First-principles data

Formula, Symmetry, Case, Theory, Result
LaZn2GaGe, Imm2, -, r2SCAN meta-GGA, orbital-resolved DOS at E_F for Ge 4p (eV⁻¹ per Ge atom) 0.19
MgPd6Bi, P4/mmm, -, r2SCAN meta-GGA, V/N 16.2 A^3/atom
Zn₂PdSrGe, #44, -, r2SCAN meta-GGA, ⟨q_Bader⟩(Sr) 1.40 e; ⟨q_Bader⟩(Pd) -0.71 e; ⟨q_Bader⟩(Zn) -0.07 e; ⟨q_Bader⟩(Ge) -0.55 e
PuLi₄O₄, #12, -, r2SCAN meta-GGA, energy above hull (E_hull) 98 meV atom⁻¹; atomisation energy per atom 4.74 eV atom⁻¹; density 5.29 g/cm^3; formation energy with SOC -2.431 eV atom⁻¹
KSrCrBr6, P-31c, -, r²SCAN+U+rVV10, main component V_zz of the EFG tensor at Br 25.1 ×10²¹ V/m²; electric field gradient asymmetry η at the bromine nucleus 0.37; magnitude of e²qQ/h at the Br site 188 MHz; highest NQR transition frequency for Br 95.9 MHz
FeV₅P₆O₂₄, #1, -, r²SCAN+U, E_VBM − E_VBM(opposite spin) 0.08 eV; opposite-spin CBM relative to the overall CBM 0.04 eV
TiSnP₂O₈, #11, Sn-119 Moessbauer spectrometry, r²SCAN+rVV10, tin isomer shift referenced to SnO₂ or CaSnO₃ 3.54 mm/s; QS(Sn) 1.86 mm/s; main component V_zz of the EFG tensor at Sn -22.3 ×10²¹ V/m²; electric field gradient asymmetry η at the tin nucleus 0.21
potassium chloroaurate, #14, -, r²SCAN+rVV10, band-gap shift per unit pressure -86.6 meV/GPa; calculated dE_g/d ln V 1.38 eV; calculated dE_g^dir/d ln V 1.38 eV; B 16.0 GPa